DFT results

When a two-dimensional structure of ordered GaSe0.5S0.5 (P6_3mc) (layer count 1) is calculated with r2SCAN+D3(BJ), the avg. NN distance rNN is 2.393 Å, the z_max − z_min of the atomic positions is 4.669 Å and the unit-cell edge length a is 3.664 Å.
When α-TiPt(001) surface (slab thickness = 9.6 Å) is calculated with PBEsol, the avg. NN distance rNN is 2.681 Å, the geometric slab thickness excluding atomic radii is 7.538 Å and the closest atom–atom distance is 2.668 Å.